Calculated properties

K$_2$CdNpS$_4$ (space group P2/m) by r²SCAN+rVV10 → magnetization M 0.00 Bohr magnetons per atom
Ba$_2$PdAuAl$_4$ (space group Amm2) by r²SCAN → Re ε$_r$ at 633 nm wavelength -1.8, imaginary permittivity ε″ at 633 nm 11
LiAmS$_2$ (space group R$\bar{3}$m) by r²SCAN → on-site magnetic moment m_Am 5.87 μ_B, on-site magnetic moment m_S -0.13 μ_B
Ba$_2$NbVS$_6$ (space group C2/m) by r²SCAN → band gap pressure coefficient -46.0 meV/GPa, calculated dE_g/d ln V 2.65 eV, calculated derivative of the smallest direct gap with respect to ln V 2.23 eV, logarithmic volume derivative of the magnetic moment 0.76, bulk modulus (K) 57.7 GPa
Sr$_2$NiZn$_2$As$_3$ (space group P6$_3$/mmc) by r²SCAN → principal component of the electric field gradient at the strontium site -2.39 ×10²¹ V/m², η of the EFG at Sr 0.00, magnitude of C$_Q$(Sr) 17.7 MHz, highest NQR transition frequency for Sr 2.94 MHz, principal component of the electric field gradient at the nickel site 0.34 ×10²¹ V/m², η of the EFG at Ni 0.00
Li$_3$IBr$_2$ (space group Imm2) by r²SCAN+rVV10 → mean Bader basin volume V$_{Bader}$ of Li 3.9 Å3, mean Bader basin volume V$_{Bader}$ of I 56.3 Å3, mean Bader basin volume V$_{Bader}$ of Br 46.3 Å3
Mn$_2$Pd$_6$Cu (space group Fmmm) by r²SCAN → Mn 3d PDOS at E$_F$ (states/eV/Mn atom) 0.15, Pd 4d PDOS at E$_F$ (states/eV/Pd atom) 0.39, Cu 3d PDOS at E$_F$ (states/eV/Cu atom) 0.12
MoFe$_2$GaN (space group P4/mmm) by r²SCAN → mean atomic volume 11.9 Å^3/atom
NaBiWMoO$_8$ (space group I$\bar{4}$) by r²SCAN → CBM effective mass 1.30 mₑ
CaPd$_2$Zn$_2$ (space group I4/mmm) by r²SCAN → elastic tensor component C$_{11}$ 118 GPa, elastic tensor component C$_{12}$ 57.0 GPa, elastic tensor component C$_{13}$ 78.0 GPa, elastic tensor component C$_{33}$ 155 GPa, elastic tensor component C$_{44}$ 26.0 GPa, elastic tensor component C$_{66}$ 29.8 GPa
TlPrMo$_2$O$_8$ (space group Pbcn) by r²SCAN → electron effective mass for density of states calculations 1.8 mₑ, 300 K effective density of conduction-band states N$_C$ 6.2e+19 per cm³, energy separation between the two lowest conduction bands 0.00 eV, m$_h$* 4.2 mₑ, hole DOS mass m$_{dh}$ 7.0 mₑ, effective DOS N$_v$ (T = 300 K) 4.6e+20 per cm³
Cs$_2$SrAs$_2$O$_7$ (space group C2/c) by r²SCAN → E$_{hull}$ 0.0 meV per atom, cohesive energy (E$_{coh}$) 4.46 eV per atom, calculated density 4.52 g cm⁻³